Simulation summary

A neutral P-on-Cu antisite in MgCuPI [Pmm2] (32-atom cell, from the pure elements) was studied in GGA-PBEsol, where its formation energy equals -0.25 eV.
A neutral Bi vacancy (site 1 of 3) in Y4SbBi3 [P2/c] (32-atom cell, from the pure elements) was studied in PET-OMat-S (machine-learned potential), where its formation energy equals 2.69 eV.
A neutral Ga_V center in trigonal vanadium molybdenum gallium carbide (VMo3Ga2C2) [P3m1, No. 156] (32-atom simulation cell, with respect to the elemental phases) was studied in PET-OMat-S (machine-learned potential), where its formation energy equals 2.86 eV.
A neutral V_Te center (site 2 of 4) in triclinic hafnium zirconium niobium telluride (HfZr2NbTe8) [P-1, No. 2] (24-atom simulation cell, with respect to the elemental phases) was studied in HSE06+D3(BJ) (remark: doubtful: it includes the strain energy of another functional's geometry), where its formation energy equals 3.06 eV.
A neutral Ir-on-Ru antisite (site 4 of 5) in RuIr [Cm] (30-atom cell, Ir-rich) was studied in HSE06 hybrid DFT (remark: doubtful: it includes the strain energy of another functional's geometry), where its formation energy equals 0.04 eV.
Within DFT-LDA, a neutral Nb vacancy in Nb2V3Al [R-3m] (24-atom cell, from the pure elements) (remark: doubtful: it includes the strain energy of another functional's geometry) is found to have a formation energy of 4.26 eV.
Within BEEF-vdW, a neutral Ti vacancy in ScTiPd2 [P4/mmm] (32-atom cell, from the pure elements) (remark: doubtful: it includes the strain energy of another functional's geometry) is found to have a formation energy of 1.11 eV.
A neutral La interstitial in LaInF6 [Fm-3m] (32-atom cell, from the pure elements) was studied in PET-OMat-S (machine-learned potential), where its formation energy equals -0.77 eV.
A neutral V_B center (site 2 of 2) in hexagonal boron nitride (BN) [P-6m2, No. 187] (B-rich case, periodic cell with 48 atoms) was studied in r2SCAN+rVV10, where its formation energy equals 10.38 eV.
A neutral V_Zn center (site 1 of 3) in tetragonal strontium zinc aluminum germanide (Sr2Zn4AlGe3) [P-4m2, No. 115] (30-atom simulation cell, with respect to the elemental phases) was studied in r2SCAN+SOC (remark: doubtful: it includes the strain energy of another functional's geometry), where its formation energy equals 0.98 eV.
Within HSE06 hybrid DFT, a neutral Au vacancy (next to 6 Au, 3 In and 5 Sc) in Sc2Au3In [P-3m1] (36-atom cell, from the pure elements) (remark: doubtful: it includes the strain energy of another functional's geometry) is found to have a formation energy of 1.39 eV.
Within GGA-PBEsol, a neutral V_Cd center (site 5 of 6) in trigonal Cd3STe2 [P3m1, No. 156] (48-atom simulation cell, with respect to the elemental phases) (remark: doubtful) is found to have a formation energy of 2.23 eV.
A neutral V_Rb center in tetragonal ordered Rb0.5K0.5CaSb [P4mm, No. 99] (24-atom simulation cell, with respect to the elemental phases) was studied in LAK (remark: doubtful: it includes the strain energy of another functional's geometry), where its formation energy equals 2.26 eV.
Within SevenNet-0 (machine-learned potential), a neutral V_Sc center (next to 3 S) in rhombohedral Sc8PTe3S3 [R-3m, No. 166] (30-atom simulation cell, with respect to the elemental phases) is found to have a formation energy of 1.15 eV.
A neutral V_O center (site 3 of 4) in orthorhombic KB2TaO6 [Pmn21, No. 31] (40-atom simulation cell, with respect to the elemental phases) was studied in r2SCAN meta-GGA, where its formation energy equals 6.01 eV.
A neutral As_Tl center (next to 1 Ag, 1 As, 6 Se and 2 Tl) in triclinic AgTl2AsSe4 [P1, No. 1] (32-atom simulation cell, with respect to the elemental phases) was studied in r2SCAN meta-GGA (remark: doubtful: it includes the strain energy of another functional's geometry), where its formation energy equals 1.41 eV.
A neutral Hg interstitial in HgZnSe2 [P3m1] (48-atom cell, from the pure elements) was studied in HSE06 hybrid DFT (remark: doubtful: it includes the strain energy of another functional's geometry), where its formation energy equals 1.85 eV.
A neutral V_Ga center in monoclinic AgGa2Al5 intermetallic [C2/m, No. 12] (32-atom simulation cell, with respect to the elemental phases) was studied in optB86b-vdW (remark: doubtful: it includes the strain energy of another functional's geometry), where its formation energy equals 0.41 eV.
A neutral V_Pd center (site 3 of 7) in orthorhombic Pd13Ag3 intermetallic [Amm2, No. 38] (Pd-rich case, periodic cell with 32 atoms) was studied in GGA-PBEsol, where its formation energy equals 1.50 eV.
A neutral Ge_Ag center (site 1 of 2) in tetragonal Ag2GaGeTe4 [I-4, No. 82] (32-atom simulation cell, with respect to the elemental phases) was studied in DFT-LDA (remark: doubtful: it includes the strain energy of another functional's geometry), where its formation energy equals 1.01 eV.
A neutral V_In center in monoclinic copper mercury indium selenide (CuHg2InSe4) [Cm, No. 8] (32-atom simulation cell, with respect to the elemental phases) was studied in OFR2 (remark: doubtful: it includes the strain energy of another functional's geometry), where its formation energy equals 2.74 eV.
Within r2SCAN meta-GGA, a neutral Cu_i center in monoclinic Ga4Al2PAs5 [Pm, No. 6] (24-atom simulation cell, with respect to the elemental phases) is found to have a formation energy of 2.27 eV.
A neutral V_In center in monoclinic ordered In0.25Ga0.75As0.5Sb0.5 [C2, No. 5] (32-atom simulation cell, with respect to the elemental phases) was studied in r2SCAN+SOC (remark: doubtful: it includes the strain energy of another functional's geometry), where its formation energy equals 2.82 eV.
A neutral Si vacancy (site 4 of 6) in Si8C7Ge [Pmm2] (32-atom cell, from the pure elements) was studied in HSE06 hybrid DFT (remark: doubtful: it includes the strain energy of another functional's geometry), where its formation energy equals 6.63 eV.